Computed values

Ce-substituted rutile TiO₂ (1 Ce_Ti per 16-f.u. cell), stress-free, space group Fmm2, the ideal rutile cell's axes a ≤ b, single domain at 0 K and fixed strain by LDA (remark: the same calculation in r2SCAN+rVV10 missed its lab check; the rutile cell can't hold a distortion that may lower it; a very soft mode makes the permittivity uncertain along one axis; functionals disagree over twofold along one direction; functionals disagree on how polar it is; the cell is polar, so this may be a frozen ferroelectric's response; its symmetry isn't settled; undoped rutile TiO2 comes out much too soft) => lower bound on the mean static permittivity 1100, lower bound on the static permittivity along a 1000, lower bound on the static permittivity along b 1000, static permittivity along c 2830